- clean C54-TiSi2(001) slab, surface Ti atom (bonded to 8 Si, and to Cl and W of the adsorbate; level with the adsorbate-free surface's top heavy atom; one of 2 alike) beside reacted WCl5 (split into Cl4W (on Si and Ti) and Cl (on Ti)), θ = 0.64 nm⁻²: r2SCAN ΔSCF on r2SCAN+rVV10 geometries (remark: its lab check passed, but had no case like this; the thin slab distorts; the surface is metastable, as it has a lower form; its calibration, in a metal, may not carry over; other products may be lower) Ti 2p3/2 core-level binding energy relative to EF (calibrated against one experimental peak) 454.03 eV
- hydroxylated anatase TiO2(001) slab with 4.7 terminally bound OH per nm² of surface, surface Ti atom (bonded to 6 O; 1.4 Å below the adsorbate-free surface's top heavy atom; one of 2 alike) beside intact adsorbed butanal, θ = 0.78 nm⁻²: HSE06 ΔSCF on r2SCAN+rVV10 geometries (remark: the real surface's full reconstruction is left out; its calibration, in a metal, may not carry over; at best metastable, as a reacted form is lower; a bond of the surface opens; less sure for a transition metal in a compound) EB(Ti 2p3/2) (adsorbate-free surface E_vac = 0, calibrated to one experimental line) 463.90 eV